DFT results

Formula & Space group & Case & Theory & Result & measured \\
\hline
hexagonal Ac1 Bi1 Pd1 & P6$_3$mc, no. 186 & - & DFT-r2SCAN & theoretical density 10.43 g/cm3; energy relative to competing phases -53 meV/atom; cohesive energy E$_c$ 4.33 eV/atom; DOS at the Fermi level 0.08 per eV per atom & - \\
hexagonal Mg1 Na1 Sb1 & P6$_3$mc, no. 186 & - & DFT-r2SCAN & theoretical density 3.63 g/cm3; cohesive energy E$_c$ 2.38 eV/atom & - \\
marcasite-type FeP2 & Pnnm & - & DFT-PBEsol & theoretical density 5.31 g/cm3 & density = 5.12 g/cm³ (X-ray) \\
In3SbTe2 & Immm & - & r2SCAN+rVV10 & theoretical density 6.92 g/cm3; energy relative to competing phases 43 meV/atom; cohesive energy E$_c$ 2.94 eV/atom; DOS at the Fermi level 0.27 per eV per atom & - \\
orthorhombic Cs4 Lu1 O8 Sc3 & P2$_1$2$_1$2$_1$, no. 19 & - & DFT-r2SCAN & theoretical density 4.78 g/cm3; energy relative to competing phases 5 meV/atom; cohesive energy E$_c$ 5.52 eV/atom & - \\
Na5Ir2(HF2)F10 & C2 & no spin & DFT-r2SCAN & theoretical density 4.64 g/cm3; cohesive energy E$_c$ 3.90 eV/atom & - \\
monoclinic Br2 Cs3 I7 Sb2 & C2, no. 5 & - & DFT-r2SCAN & theoretical density 4.31 g/cm3; energy relative to competing phases 57 meV/atom; cohesive energy E$_c$ 2.38 eV/atom & - \\
orthorhombic antimony oxybromide & Pnma, no. 62 & - & r2SCAN+rVV10 & theoretical density 5.12 g/cm3; energy relative to competing phases 1 meV/atom; cohesive energy E$_c$ 3.50 eV/atom & - \\
Ca2Ge3 & P4/mbm & - & DFT-r2SCAN & theoretical density 4.32 g/cm3; energy relative to competing phases 103 meV/atom; cohesive energy E$_c$ 3.70 eV/atom; DOS at the Fermi level 0.38 per eV per atom & - \\
rhombohedral F6 Li3 Sc1 & R3, no. 146 & spin polarisation off & DFT-r2SCAN & theoretical density 2.91 g/cm3; cohesive energy E$_c$ 4.99 eV/atom & - \\
hexagonal B4 K1 N4 & P-6m2, no. 187 & - & DFT-r2SCAN & theoretical density 1.29 g/cm3; energy relative to competing phases 36 meV/atom; cohesive energy E$_c$ 6.16 eV/atom; DOS at the Fermi level 0.10 per eV per atom & - \\
Li2Al2Si & Fdd2 & - & DFT-r2SCAN & theoretical density 1.83 g/cm3; cohesive energy E$_c$ 3.04 eV/atom; DOS at the Fermi level 0.179 per eV per atom & - \\
monoclinic Mo1 Se4 Ta1 & Cm, no. 8 & - & r2SCAN+rVV10 & theoretical density 7.72 g/cm3; energy relative to competing phases 14 meV/atom; cohesive energy E$_c$ 5.03 eV/atom; DOS at the Fermi level 0.45 per eV per atom & - \\
trigonal As1 H1 Ni1 Sc1 & P3m1, no. 156 & - & DFT-PBE & theoretical density 5.95 g/cm3; energy relative to competing phases -5 meV/atom; cohesive energy E$_c$ 4.30 eV/atom; DOS at the Fermi level 0.25 per eV per atom & - \\
orthorhombic K3 Nb1 Se1 Te3 & Pnma, no. 62 & - & r2SCAN+rVV10 & theoretical density 3.80 g/cm3; energy relative to competing phases -10 meV/atom; cohesive energy E$_c$ 3.53 eV/atom & - \\
hexagonal Sb$_2$Te & P-3m1, no. 164 & - & DFT-r2SCAN & theoretical density 6.22 g/cm3; energy relative to competing phases 5 meV/atom; cohesive energy E$_c$ 2.52 eV/atom; DOS at the Fermi level 0.05 per eV per atom & - \\
Li2ZnSi & F-43m & - & DFT-r2SCAN & theoretical density 3.28 g/cm3; cohesive energy E$_c$ 2.61 eV/atom & - \\
KBO2 & R-3c & - & r2SCAN+rVV10 & theoretical density 2.47 g/cm3; energy relative to competing phases -44 meV/atom; cohesive energy E$_c$ 5.73 eV/atom & density = 2.3 g/cm³ (298 K) \\
LuGe3 & Cmcm & - & DFT (LDA) & theoretical density 8.84 g/cm3; DOS at the Fermi level 0.31 per eV per atom & - \\
rhombohedral cesium tin bromide & R-3c, no. 167 & - & r2SCAN+rVV10 & theoretical density 4.28 g/cm3; energy relative to competing phases 3 meV/atom; cohesive energy E$_c$ 3.09 eV/atom & - \\
cubic boron phosphate & Pa-3, no. 205 & - & DFT-r2SCAN & theoretical density 3.06 g/cm3; energy relative to competing phases 46 meV/atom; cohesive energy E$_c$ 5.92 eV/atom & BPO4 (high-cristobalite type, I-4): density = 2.802 g/cm³ (X-ray density) \\
tetragonal Pd5 Se1 Tl1 & P4/mmm, no. 123 & - & r2SCAN+rVV10 & theoretical density 11.65 g/cm3; cohesive energy E$_c$ 4.16 eV/atom; DOS at the Fermi level 0.442 per eV per atom & - \\
orthorhombic Ga3 P2 Si5 & Pmma, no. 51 & - & DFT-PBEsol & theoretical density 3.35 g/cm3; DOS at the Fermi level 0.09 per eV per atom & - \\
rhombohedral Au1 Cr1 S2 & R-3m, no. 166 & - & r2SCAN+rVV10 & theoretical density 6.87 g/cm3; energy relative to competing phases -60 meV/atom; cohesive energy E$_c$ 4.17 eV/atom & - \\